Simulation summary

Crystal, Symmetry, Functional, Result
YAuAl3, I4mm, DFT (r2SCAN), mean Bader basin volume V_Bader of Y 16.7 Å³; mean Bader basin volume V_Bader of Au 36.1 Å³; mean Bader basin volume V_Bader of Al 14.8 Å³
RbLiNd2S4, "Cmcm, No. 63", r2SCAN+rVV10, me* (DOS) 0.73 m_0; electron effective density of states (Nc) at 300 K 1.6e+19 per cm³; spacing of the two lowest CBs 0.00 eV; effective hole mass 1.6 m_0; hole DOS mass mdh 4.3 m_0; valence-band effective DOS at 300 K 2.2e+20 per cm³